First-principles data

Compound, System, Method, Remark, "Integrated absorption intensity A gained per cell, as for one IR line of equal height [km/mol]"
amorphous InGaZnO₄ with 6.9 OH/nm², "gain peak (mostly the antisymmetric Si-H stretch of SiH2 bonded to two O) in the infrared difference spectrum (after less before, reacting groups only, field normal to the surface, 20 cm-1 line width) of the step O-SiH2(NEt2)* + H2O → O-SiH2(OH)* + HNEt2 (earlier: SiH2(NEt2)2 binds at O-H and loses NEt2 as HNEt2), A_cell = 1.2 nm²", r²SCAN+rVV10, "not checked against measurements; one small patch, and a learned potential made the glass; the product may have lower forms", 50
clean Ru(0001) surface, "gain peak (mostly the C-H stretch of CH3 bonded to C; the lower in wavenumber of 2 such) in the infrared difference spectrum (after less before, reacting groups only, field normal to the surface, 20 cm-1 line width) of the step Cu(acac)2 → Cu(acac)* + acac*, A_cell = 1.0 nm²", r²SCAN+rVV10, not checked against measurements; the product may have lower forms, 1.1
α-cristobalite SiO₂(101) surface with 4.9 single silanol groups per nm², "gain peak (mostly the symmetric N-C stretch of CH3 bonded to N) in the infrared difference spectrum (after less before, reacting groups only, field normal to the surface, 20 cm-1 line width) of the step Mg-O-H* + Hf(NMe2)4 → Mg-O-Hf(NMe2)3* + HNMe2 (earlier: MgCp2 binds at O-H and loses Cp as CpH, then H2O replaces the grafted group's Cp with OH, releasing CpH), A_cell = 1.6 nm²", r²SCAN+rVV10, "not checked against measurements; other bonds also changed, which the equation doesn't show; the product may have lower forms", 26